Simulation summary

Crystal; Space group; Functional; Remark; Result
MnZrSe3; C2/m; r2SCAN meta-GGA; -; "rms displacement at 298 K (Mn, a) 0.137 Å; rms displacement at 298 K (Mn, b) 0.136 Å; rms displacement at 298 K (Mn, c) 0.135 Å; rms displacement at 298 K (Zr, a) 0.109 Å; rms displacement at 298 K (Zr, b) 0.119 Å; rms displacement at 298 K (Zr, c) 0.113 Å"
SnMgSr2O5; Cmc2_1; r2SCAN meta-GGA; without LO-TO splitting; highest zone-center phonon frequency 635 cm⁻¹